Simulation summary

Within r2SCAN, CdFe2Te4 (P21) is found to have a maximum on-site magnetic moment of 3.36 Bohr magnetons, a magnetisation μ_0M of 0.00 T and an energy change from FM to the most stable non-FM ordering of -281 meV per magnetic atom.
Within r2SCAN, CuIn2Si2N5 (Cmc21, no. 36) is found to have a calculated band-gap energy of 1.3 eV.
FeMo2O4 (Ima2, no. 46) was studied in r2SCAN, where its crystallographic density D_x equals 6.70 g/cm³, its energy above the convex hull of competing phases equals 141 meV/atom and its cohesive energy equals 5.57 eV per atom.
Within r2SCAN, Zn3AuInO5 (P3m1, no. 156) is found to have a shear elastic modulus of 39 GPa and a modulus of elasticity in tension of 108 GPa.